First-principles data

DFT (PBE) run on rhombohedral LiSbTe2 [No. 160] finished: hole mass (harmonic mean over directions) = 0.177 m_e
DFT-LDA run on monoclinic ordered CoGe0.4Si0.6 [No. 12] finished: density of states within about 0.2 eV of the Fermi level = 0.716 states/eV per atom, spin polarisation near the Fermi level = -4.59 %, largest spin moment on one atom = 0.408 μB
DFT-LDA run on monoclinic TaWMo2Se8 [No. 8], +0.75% uniaxial strain along [010] finished: calculated band gap = 0.00 eV
CHGNet 0.3.0+D3(BJ) (machine-learned potential) run on trigonal GaAl2PAs2 [No. 156] finished: volume = 21.6 Å³/atom